First-principles data

Within binary-encounter-Bethe (BEB) theory on Hartree-Fock orbitals with an ωB97M-V threshold, gaseous SiMe(OH) (name: hydroxo(methyl)silicon) (remark: this method missed its lab check) is found to have a peak total electron-impact ionization cross section of 8.10 Å².
Within binary-encounter-Bethe (BEB) theory on Hartree-Fock orbitals with an ωB97M-V threshold, gaseous BH2(NHMe) (name: (methylamino)borane) (remark: this method missed its lab check) is found to have a peak total electron-impact ionization cross section of 7.56 Å².
gaseous La(vinyl)Cl2 (name: dichloro(vinyl)lanthanum) was studied in binary-encounter-Bethe (BEB) theory on G0W0 levels//ωB97X-D3(BJ) (remark: not checked against measurements), where its peak total electron-impact ionization cross section equals 18.0 Å² and its electron energy at the peak of the ionization cross section equals 66 eV.
gaseous SnMe3(CH2tBu) (name: trimethyl(neopentyl)tin) was studied in binary-encounter-Bethe (BEB) theory on Hartree-Fock orbitals with an ωB97M-V threshold (remark: this method missed its lab check), where its peak total electron-impact ionization cross section equals 26.0 Å².
Within binary-encounter-Bethe (BEB) theory on G0W0 levels//ωB97X-D3(BJ), gaseous AlMe(NiPr2) (name: (diisopropylamido)(methyl)aluminium) (remark: this method missed its lab check) is found to have a peak total electron-impact ionization cross section of 27.2 Å².
gaseous Ni(Me-amd)2 (name: bis(N,N'-dimethylacetamidinato)nickel) was studied in binary-encounter-Bethe (BEB) theory on G0W0 levels//ωB97X-D3(BJ) (remark: not checked against measurements), where its peak total electron-impact ionization cross section equals 36.9 Å² and its electron energy at the peak of the ionization cross section equals 78 eV.
Within binary-encounter-Bethe (BEB) theory on Hartree-Fock orbitals with an ωB97M-V threshold, gaseous Sn(NH2)2 (name: diamidotin) (remark: this method missed its lab check) is found to have a peak total electron-impact ionization cross section of 9.65 Å².
Within binary-encounter-Bethe (BEB) theory on G0W0 levels//ωB97X-D3(BJ), gaseous ZnCl(OiPr) (name: chloro(isopropoxo)zinc) (remark: this method missed its lab check) is found to have a peak total electron-impact ionization cross section of 16.2 Å².
Within binary-encounter-Bethe (BEB) theory on G0W0 levels//ωB97X-D3(BJ), gaseous Rh(acac)(cod) (name: (acetylacetonato)(1,5-cyclooctadiene)rhodium) (remark: not checked against measurements) is found to have a peak total electron-impact ionization cross section of 46.3 Å² and an electron energy at the peak of the ionization cross section of 74 eV.
gaseous LaCl3(PMe3) (name: trichloro(trimethylphosphine)lanthanum) was studied in binary-encounter-Bethe (BEB) theory on G0W0 levels//ωB97X-D3(BJ) (remark: not checked against measurements), where its peak total electron-impact ionization cross section equals 29.7 Å² and its electron energy at the peak of the ionization cross section equals 66 eV.
Within binary-encounter-Bethe (BEB) theory on G0W0 levels//ωB97X-D3(BJ), gaseous Ru(dmae) (name: (2-dimethylaminoethoxo)ruthenium) (remark: not checked against measurements; a ground state's spin is unsure) is found to have a peak total electron-impact ionization cross section of 26.5 Å² and an electron energy at the peak of the ionization cross section of 70 eV.
Within binary-encounter-Bethe (BEB) theory on Hartree-Fock orbitals with an ωB97M-V threshold, gaseous B(OMe)3 (name: trimethoxyborane) (remark: this method missed its lab check) is found to have a peak total electron-impact ionization cross section of 14.2 Å².
Within binary-encounter-Bethe (BEB) theory on G0W0 levels//ωB97X-D3(BJ), gaseous GaMe2(hfac) (name: (hexafluoroacetylacetonato)dimethylgallium) (remark: this method missed its lab check) is found to have a peak total electron-impact ionization cross section of 26.8 Å².